{"compound": "gas-phase reaction Zr(SiH3)(NMe2)3 → Zr(SiH3)(NMe2)2 + NMe2", "method": "CCSD(T)//PBE0-D3(BJ)", "remark": "not checked against measurements", "bond dissociation enthalpy at 298 K [kJ/mol]": 403.6}
{"compound": "the gas-phase reaction GeCl2(OH2) → GeCl2 + H2O", "method": "ωB97M-V//PBE0-D3(BJ) in PySCF", "remark": "not checked against measurements", "bond dissociation enthalpy at 298 K [kJ/mol]": 55.1}
{"compound": "the gas-phase reaction Cu(Me-amd) → Cu + Me-amd", "system": "Me-amd: N,N'-dimethylacetamidinato", "method": "ωB97M(2)//PBE0-D3(BJ)", "remark": "not checked against measurements", "bond dissociation enthalpy at 298 K [kJ/mol]": 272.9}
{"compound": "gas-phase reaction HfCl4(PMe3) → HfCl4 + PMe3", "method": "r2SCAN-D4//PBE0-D3(BJ)", "remark": "not checked against measurements", "bond dissociation enthalpy at 298 K [kJ/mol]": 97.4}
{"compound": "gas-phase reaction SnCpCl3 → SnCl3 + Cp", "method": "ωB97M-V//PBE0-D3(BJ)", "remark": "not checked against measurements", "bond dissociation enthalpy at 298 K [kJ/mol]": 216.3, "Gibbs energy change on reaction at 298 K and 1 bar [kJ/mol]": 160, "Gibbs energy change on reaction at 500 K and 1 bar [kJ/mol]": 120, "Gibbs energy change on reaction at 700 K and 1 bar [kJ/mol]": 80}
{"compound": "the gas-phase reaction Rh(MeCp)(chd) → Rh(chd) + MeCp", "system": "chd: 1,3-cyclohexadiene", "method": "ωB97M(2)//PBE0-D3(BJ)", "remark": "not checked against measurements; far from the other functionals; a structure keeps a stray imaginary mode", "bond dissociation enthalpy at 298 K [kJ/mol]": 486.3}
{"compound": "the gas-phase reaction ZnMe(CH2SiMe3) → ZnMe + CH2SiMe3", "method": "ωB97M(2)//PBE0-D3(BJ)", "remark": "the same calculation in ωB97M-V missed its lab check", "bond dissociation enthalpy at 298 K [kJ/mol]": 320.4}
{"compound": "gas-phase reaction BiMe2(OH) → BiMe2 + OH", "method": "ωB97M-V//PBE0-D3(BJ)", "remark": "not checked against measurements", "bond dissociation enthalpy at 298 K [kJ/mol]": 302.7, "Gibbs energy change on reaction at 298 K and 1 bar [kJ/mol]": 260, "Gibbs energy change on reaction at 500 K and 1 bar [kJ/mol]": 231, "Gibbs energy change on reaction at 700 K and 1 bar [kJ/mol]": 202}
{"compound": "gas-phase reaction Zr(OMe)4(CO) → Zr(OMe)4 + CO", "method": "ωB97M-V//PBE0-D3(BJ)", "remark": "not checked against measurements", "bond dissociation enthalpy at 298 K [kJ/mol]": 7.8, "Gibbs energy change on reaction at 298 K and 1 bar [kJ/mol]": -23, "Gibbs energy change on reaction at 500 K and 1 bar [kJ/mol]": -46, "Gibbs energy change on reaction at 700 K and 1 bar [kJ/mol]": -69}
{"compound": "gas-phase reaction AlCl2(NEt2) → AlCl(NEt2) + Cl", "method": "CCSD(T)//PBE0-D3(BJ)", "remark": "not checked against measurements", "bond dissociation enthalpy at 298 K [kJ/mol]": 493.5}
{"compound": "gas-phase reaction Zr(NMe2)(OH)3 → Zr(OH)3 + NMe2", "method": "ωB97M(2)//PBE0-D3(BJ)", "remark": "not checked against measurements", "bond dissociation enthalpy at 298 K [kJ/mol]": 356.7}
{"compound": "gas-phase reaction ZrCl2(NH2)2 → ZrCl(NH2)2 + Cl", "method": "PBE0-D3(BJ)", "remark": "not checked against measurements", "bond dissociation enthalpy at 298 K [kJ/mol]": 490.0, "ΔS of reaction at T = 298 K and p = 1 bar [J/(mol K)]": 130}
{"compound": "gas-phase reaction ReCp(CO)2(PMe3) → ReCp(CO)(PMe3) + CO", "method": "ωB97M(2)//PBE0-D3(BJ)", "remark": "not checked against measurements; a ground state's spin is unsure", "bond dissociation enthalpy at 298 K [kJ/mol]": 312.4}
{"compound": "gas-phase reaction Si(CH2SiMe3)(OMe)3 → Si(OMe)3 + CH2SiMe3", "method": "ωB97M-V//PBE0-D3(BJ)", "bond dissociation enthalpy at 298 K [kJ/mol]": 422.0, "Gibbs energy change on reaction at 298 K and 1 bar [kJ/mol]": 359, "Gibbs energy change on reaction at 500 K and 1 bar [kJ/mol]": 315, "Gibbs energy change on reaction at 700 K and 1 bar [kJ/mol]": 272}
{"compound": "gas-phase reaction InMe3(thf) → InMe3 + THF", "system": "thf: tetrahydrofuran", "method": "PBE0-D3(BJ)", "remark": "this method missed its lab check", "bond dissociation enthalpy at 298 K [kJ/mol]": 51.0, "ΔS of reaction at T = 298 K and p = 1 bar [J/(mol K)]": 157}
{"compound": "gas-phase reaction SnMe3(SMe) → SnMe3 + SMe", "method": "PBE0-D3(BJ)", "remark": "not checked against measurements", "bond dissociation enthalpy at 298 K [kJ/mol]": 293.6, "ΔS of reaction at T = 298 K and p = 1 bar [J/(mol K)]": 157}
{"compound": "gas-phase reaction TiCl4(CO) → TiCl4 + CO", "method": "PBE0-D3(BJ)", "remark": "not checked against measurements", "bond dissociation enthalpy at 298 K [kJ/mol]": 4.7, "ΔS of reaction at T = 298 K and p = 1 bar [J/(mol K)]": 130}
{"compound": "gas-phase reaction NbCl4(hmds) → NbCl4 + hmds", "system": "hmds: bis(trimethylsilyl)amido", "method": "PBE0-D3(BJ)", "remark": "not checked against measurements", "bond dissociation enthalpy at 298 K [kJ/mol]": 300.3, "ΔS of reaction at T = 298 K and p = 1 bar [J/(mol K)]": 244}
{"compound": "the gas-phase reaction Cu(tfac) → Cu + tfac", "system": "tfac: trifluoroacetylacetonato", "method": "PBE0-D3(BJ)", "remark": "not checked against measurements", "bond dissociation enthalpy at 298 K [kJ/mol]": 329.5, "ΔS of reaction at T = 298 K and p = 1 bar [J/(mol K)]": 143}
{"compound": "gas-phase reaction AlMeCl2(NH2Me) → AlMeCl2 + MeNH2", "method": "ωB97M-V//PBE0-D3(BJ)", "remark": "this method missed its lab check", "bond dissociation enthalpy at 298 K [kJ/mol]": 148.3, "Gibbs energy change on reaction at 298 K and 1 bar [kJ/mol]": 101, "Gibbs energy change on reaction at 500 K and 1 bar [kJ/mol]": 69, "Gibbs energy change on reaction at 700 K and 1 bar [kJ/mol]": 37}
{"compound": "the gas-phase reaction Ti(iBu)Cl3 → TiCl3 + iBu", "method": "ωB97M(2)//PBE0-D3(BJ)", "bond dissociation enthalpy at 298 K [kJ/mol]": 218.6}
{"compound": "gas-phase reaction BMe(OH)2 → BMe(OH) + OH", "method": "ωB97M(2)//PBE0-D3(BJ)", "remark": "not checked against measurements", "bond dissociation enthalpy at 298 K [kJ/mol]": 618.5}
{"compound": "the gas-phase reaction Co(CO)3(NO) → Co(CO)3 + NO", "method": "ωB97M(2)//PBE0-D3(BJ)", "remark": "not checked against measurements; the functionals disagree widely; far from the other functionals", "bond dissociation enthalpy at 298 K [kJ/mol]": 322.4}
{"compound": "the gas-phase reaction ZnMe2(PMe3) → ZnMe2 + PMe3", "method": "CCSD(T)//PBE0-D3(BJ)", "remark": "not checked against measurements", "bond dissociation enthalpy at 298 K [kJ/mol]": 27.3}